At the PBE level, Al₂PBr in R3̄m, rhombohedral (at p = 1.5 GPa) shows a volume of 20.1 Å³/atom. At the PBE+D3(BJ) level, GaIn₂SbAs₂ in I4̄m2, tetragonal shows a calculated band gap of 0.00 eV. According to PBE+U, Lu₂Y₃V₂O₁₂ in C2/m, monoclinic has a volume of 12.7 Å³/atom. At the CHGNet 0.3.0 (machine-learned potential) level, Ca₂TiGeO₆ in P4/mmm, tetragonal shows a volume of 11.3 Å³/atom. According to PET-OMat-S (machine-learned potential), IrCoNiAl in F4̄3m, cubic has a formation energy of -0.31 eV/atom. According to LDA, BiVS₄ in P2/m, monoclinic has a magnetic moment of 0.00 μB/atom. According to PBE+D3(BJ), CdI2-type hafnium diselenide has a bulk modulus of 37 GPa. At the PBEsol level, PtPdNi₂ in Cm, monoclinic (ferromagnetic (100) sheets with alternating magnetization) shows a density of 13.76 g/cm³ and a mean distance to the nearest neighbour of 2.522 Å. According to PET-OMat-S (machine-learned potential), ordered YNi₄Ga₀.₅Al₀.₅ in Cmmm, orthorhombic has a formation energy of -0.51 eV/atom. At the r²SCAN level, PtCo3Ge2Si2 in Pm shows a lattice constant a of 5.289 Å, a lattice constant b of 3.273 Å, a lattice constant c of 6.025 Å, a density of 9.127 g/cm³, a mean distance to the nearest neighbour of 2.320 Å and a β of the conventional cell of 90.09 °. At the PBEsol level, Ti₃MoAl₈ in Imm2, orthorhombic (uniaxial strain ∥ [100]: -3%) shows a longest distance from Al to its first shell of neighbours of 2.917 Å and a mean transverse strain of 1.066 %. At the PET-OMat-S+D3(BJ) (machine-learned potential) level, ordered In₀.₅Al₀.₅As₀.₅Sb₀.₅ in P3m1, trigonal (uniaxial strain ∥ [112̄0]: +0.5%) shows an energy relative to the unstrained cell of 0.109 meV/atom and a uniaxial stress, positive in tension of 0.271 GPa. At the PBE0@PBE level, MgCdSn2O6 in R3 shows a calculated smallest direct gap of 4.138 eV. According to PBEsol, Ru₂Si in Pnma, orthorhombic (in the Co₂Si lattice) has a mean distance to the nearest neighbour of 2.264 Å and a mean distance from the Ru site to its 13 nearest neighbours of 2.490 Å. At the r2SCAN+D3(BJ) level, ordered WSe₁.₅S₀.₅ in Cm, monoclinic (+2.4% (001) biaxial strain) shows an energy relative to the unstrained cell of 17.14 meV/atom and a mean in-plane stress, positive in tension of 5.608 GPa. According to optB88-vdW, TaSnSe4 in P-3m1 (-3% biaxial strain in the (0001) plane) has a volume of 24.1 Å³/atom.